DFT results

a-InGaZnO4, Zn atom (bonded to 5 O; to 4 O without the defect; 2.75 Å from the defect) at interstitial H (charge -1; as a hydroxyl; nearest metals Ga at 2.2 Å, Ga at 2.5 Å, Ga at 2.7 Å, Zn at 2.8 Å and In at 3.0 Å) / HSE06 on r2SCAN geometries (remark: such values missed their lab check; a learned potential made the glass; metals trap two of the electrons, and in HSE06 such forms are almost never as stable as charge +1; includes a lasting rearrangement of the glass) / ⁶⁷Zn quadrupolar coupling constant C_Q -15.5 MHz